Q: What does r2SCAN give for Mg2BiSe [R-3m, No. 166]?
A: The formation energy is -0.78 eV atom⁻¹.

Task: estimate the r2SCAN result for LaGaN [R-3m, No. 166].
Answer: elastic stiffness constant C11 146 GPa, elastic stiffness constant C12 75.4 GPa, elastic stiffness constant C13 54.6 GPa, elastic stiffness constant C33 202 GPa, elastic stiffness constant C44 70.6 GPa and elastic stiffness constant C14 -10.8 GPa